We ran r²SCAN+rVV10 on a cerium(111)/K-terminated cubic perovskite-type potassium magnesium fluoride (001) stack (remark: this method failed a lab check: a work of adhesion's change between two substrates) and found that its ideal work of separation is 0.45 J/m2, its adhesion energy Wad (capped at twice the metal's surface energy) is 0.45 J/m2 and its Young's contact angle is 133 degrees.